First-principles data

Within RPBE, the fcc Cu Σ13 (320)[001] symmetric tilt GB with Zn at the boundary (GB solute coverage = 1.45 atoms nm⁻²) (remark: the same calculation in r2SCAN missed its lab check) is found to have an energy change on moving the solute from its most stable bulk Cu site to the most stable segregation site (negative if bound) of -0.16 eV.